crystal  symmetry  theory  mixing enthalpy with respect to Pmm2 Ga2Al2PAs3 and Pmm2 Ga2Al2PSb3 [meV atom⁻¹]
Ga2Al2PSb2As  Pmm2  HSEsol  28.42